Calculated properties

Calculations on the (20-1) surface plane of Ga3Pd2Ba2 in C2/m, #12 (top layer Ba, then Ga) with r2SCAN yield an outward relaxation of surface Ba atoms relative to the slab center of -0.32 Å. Calculations on the (20-1) surface plane of Y4N2Te2Se in C2/m, #12 (top layer a half-occupied layer of Se, then YTe) with r2SCAN yield an outward relaxation of surface Se atoms relative to the slab center of -0.07 Å. With r2SCAN+rVV10, we obtain for the (001) surface of Ba5Sb3F in I4/mcm (ending in half a plane of SbF over 2 Ba) an outward relaxation of surface Sb atoms relative to the slab center of -0.57 Å and an outward relaxation of surface F atoms relative to the slab center of -0.05 Å. Calculations on the (20-1) surface plane of WBi2O6 in C2/m, #12 (top layer O, then O and Bi) with r2SCAN yield an outward relaxation of surface O atoms relative to the slab center of 0.04 Å. Calculations on the (010) surface of Re3S4Br in P21/c (ending in S over S and ReBr) with r2SCAN yield an outward relaxation of surface S atoms relative to the slab center of 0.02 Å. Calculations on the (0001) surface plane of Al3Y9O2 in P-3m1, #164 (top layer Y3Al, then O) with r2SCAN yield an outward relaxation of surface Y atoms relative to the slab center of 0.06 Å and an outward relaxation of surface Al atoms relative to the slab center of -0.19 Å. With r2SCAN, we obtain for the (10-10) surface of LiPdGaF6 in P-31c (ending in LiF2 (out of LiGaF4) over GaF2 (out of LiGaF4) and Pd2F4) an outward relaxation of surface F atoms relative to the slab center of -0.07 Å and an outward relaxation of surface Li atoms relative to the slab center of -0.21 Å. Calculations on the (100) surface plane of orthorhombic CaH2 (top layer H, then H and Ca) with r2SCAN yield an outward relaxation of surface H atoms relative to the slab center of -0.28 Å.